Calculated properties

1. H-terminated Si(001)-(2×1) except at the reaction site, reaction AsH3(g) → AsH2* + H* (dissociative adsorption) at the two atoms of one dimer (bare Si and bare Si), 2.36 nm² surface cell: r2SCAN+rVV10 transition-state interatomic distance of the As–Si bond made in the reaction 2.41 Å, transition-state interatomic distance of the H–Si bond made in the reaction 2.25 Å, TS bond length of the As–H bond that is cleaved 1.61 Å, lower bound on the TS imaginary frequency 791 cm-1